{"compound": "W2S7", "space_group": "P3m1", "method": "r2SCAN with independent particles and HSE06's gap, where absorption reaches 1 per μm", "remark": "by direct transitions alone, 0.72 eV above the indirect gap", "optical absorption edge taken at α = 1 μm⁻¹ [eV]": 2.51}
{"compound": "BaLa2MnTeS4", "space_group": "I4/mcm, tetragonal", "method": "r2SCAN", "formation energy [eV/atom]": -2.04}
{"compound": "IrSiP", "space_group": "Pmn21", "method": "r2SCAN", "calculated E_gap [eV]": 0.11}
{"compound": "TaGeSb", "space_group": "P4/nmm", "method": "r2SCAN, intrinsic part, bands filled at 300 K", "r2SCAN SHC [ħ/e S/cm]": -236, "SHC for spin along the spin-current direction (r2SCAN) [ħ/e S/cm]": 5}
{"compound": "Ba4PdAs2(111) slab", "space_group": "Cc, monoclinic", "method": "r2SCAN+rVV10", "E_surf [J/m²]": 0.66}
{"compound": "CuCrSnS3", "space_group": "Pnma", "method": "r2SCAN+rVV10", "remark": "the magnetic order is undecided", "net magnetic moment μ [μ_B/atom]": 0.50}
{"compound": "Zr3Al3N(100) slab", "space_group": "Fd-3m, cubic", "method": "r2SCAN", "E_surf [J/m²]": 1.97}
{"compound": "Cu12MgAl3S16", "space_group": "I-43m, cubic", "method": "r2SCAN", "net magnetic moment μ [μ_B/atom]": 0.00}